N on O's site near the interface of amorphous HfO2 on amorphous InGaZn4O7 (2.9 Å into the amorphous InGaZn4O7 from interface 2, at a site bonded to 1 Ga + 3 Zn) was studied in HSE06 (remark: one site in one model; the glass itself may hold the carrier; includes a wider rearrangement of the stack; not converged with the cell's size; its depth differs with its charge; this method missed its lab check; includes rebonding), where its vertical level above valence band of amorphous InGaZn4O7 (charge +3 to +4) equals 0.53 eV, its relaxation energy after the vertical transition (charge +3 to +4) equals 1.54 eV and its mass-weighted displacement ΔQ between the charge states (+4/+3) equals 8.4 amu^½ Å.